crystal, space group, method, result
Sr2ScGaTe5, No. 36, r²SCAN+rVV10, m_e* 0.33 m_0
Sc6SeS5, No. 12, DFT-r2SCAN, imaginary part of the dielectric constant due to interband transitions at 0.5 eV 30; imaginary part of the dielectric constant due to interband transitions at 0.75 eV 34; imaginary part of the dielectric constant due to interband transitions at 1 eV 25; imaginary part of the dielectric constant due to interband transitions at 1.25 eV 9.9; imaginary part of the dielectric constant due to interband transitions at 1.5 eV 5.8; imaginary part of the dielectric constant due to interband transitions at 2 eV 3.2